DFT results

- Ru in Fm-3m, Y on Ru's site at the intrinsic stacking fault on (111), relative to its site in the bulk: RPBE on rescaled r2SCAN geometries (VASP) (remark: not checked against measurements) E_site at d = 1.1 Å from the fault center (hexagonal layer) 0.830 eV, relative energy of the site with local cubic stacking at a distance of 3.2 Å from the middle of the fault 0.185 eV, relative energy of the site with local cubic stacking at a distance of 5.4 Å from the middle of the fault -0.104 eV